* Rb2AgCrI6 [P-3m1, No. 164], magnetic moments reversed on every other (0001) plane: HSE06 calculated bandgap 1.59 eV